vdW-DF3-opt2 gives Ta3TiCo2 (space group Fmm2) an electronic DOS in a window of about ±0.4 eV centered on the Fermi energy of 1.031 states/eV per atom and an alloy formation enthalpy from the I4/mcm parent compounds Ta2Co and Ti2Co of 4.018 meV per atom.

DFT (r2SCAN) predicts that Nb5VMo2 (space group C2) (uniaxial strain ∥ [100]: -3%) (remark: without LO-TO splitting) has a highest optical phonon frequency at Γ of 251 cm^-1.